| formula | space group | case | functional | result |
|---|---|---|---|---|
| SrCa3Hf4Sb8 | R-3m, rhombohedral | pressure: 2 GPa | r²SCAN | unit-cell edge length a 8.363 Å; c-axis length 21.91 Å; calculated density 7.115 g/cm^3; mean nearest-neighbour (NN) spacing 2.962 Å; shortest Sr–neighbor distance in the first coordination shell 3.177 Å; maximum first-shell Sr–neighbour separation r_max 3.177 Å |
| MgPb2ZnTe4 | P3m1, trigonal | using the MgHg2ZnTe4 cell parameters | r²SCAN | calculated bandgap energy 0.00 eV |
| Ti3Nb3Pt2 | Pmm2, orthorhombic | - | r²SCAN | Debye temperature (elastic) 402.6 K |
| Ni3AgCu2In2 | R3m, rhombohedral | - | r²SCAN | formation enthalpy 0.04 eV/atom |
| HfSc2Pt2Ag3 | Amm2 | - | HSE06 | calculated bandgap energy 0.00 eV |
| CdMgZn3O5 | P1, triclinic | uniaxially strained by -2.4% along [010] | vdW-DF-cx | calculated bandgap energy 0.89 eV |
| Ga3Al3P4N2 | P3m1, trigonal | - | PBEsol | elastic stiffness constant C44 46.45 GPa; νH 0.282; Vickers hardness (empirical model) 7.982 GPa; longitudinal sound velocity vl (polycrystalline) 6.914 km s⁻¹; aggregate shear-wave velocity VS 3.812 km s⁻¹; Debye temperature (elastic) 493.7 K |
| AlS | P-3m1, trigonal | - | rev-vdW-DF2 | Hill shear modulus 19.74 GPa; polycrystalline Young's modulus (Hill) 49.58 GPa; elastic stiffness constant C11 108.9 GPa; elastic stiffness constant C12 29.20 GPa; elastic stiffness constant C13 11.01 GPa |
| LiYTi2O6 | R3, rhombohedral | uniaxially strained by +1% along [11-20] | PET-MAD-S 1.6 (machine-learned potential) | strain energy 0.575 meV/atom; uniaxial stress (tension positive) 1.442 GPa |
| C6H14N4O4Te2 | P-1, triclinic | - | r²SCAN+D3(BJ) | maximum first-shell O–neighbour separation r_max 1.446 Å |
| SnZrSe2Te2 | C2/m, monoclinic | - | rVV10 | electronic DOS in a window of about ±0.2 eV centered on the Fermi energy 0.471 states/eV per atom |
| InAl2N2As | P3m1, trigonal | - | r²SCAN | calculated density 4.942 g/cm^3; mean nearest-neighbour (NN) spacing 2.044 Å; unit-cell edge length a 3.069 Å; c-axis length 22.39 Å; average distance from the In site to the atoms in its nearest-neighbour shell 2.258 Å |
| orthorhombic perovskite YScO3 | - | uniaxially strained by -1% along [001] | evGW0@r²SCAN | lowest photon energy hν with α ≥ 10 μm⁻¹ 7.584 eV; reflectivity at 589 nm 10.22 %; n at 589 nm 1.940; absorption index k at 589 nm 0.000; n at 193 nm 2.288; absorption index k at 193 nm 0.000 |
| Ba2MgSO6 | Fm-3m, cubic | - | HSE06@PBE | calculated bandgap energy 3.42 eV |
| NbMo3SSe7 | P3m1, trigonal | biaxial ε∥ = -1.6%, (0001) plane | rVV10 | V/N 20.8 A^3/atom |
| AlGa4NAs4 | R3m, rhombohedral | - | LDA | electronic DOS in a window of about ±0.2 eV centered on the Fermi energy 0.043 states/eV per atom |